Re at the Σ5 (210)[001] symmetric tilt grain boundary in bcc Mo (one solute atom per 0.89 nm²) was studied in PBEsol (remark: only its sign in r2SCAN was checked against measurements), where its Rice-Wang ΔW_sep per solute, no solute migration to a better surface site after cleavage (< 0 embrittling) equals 0.30 eV.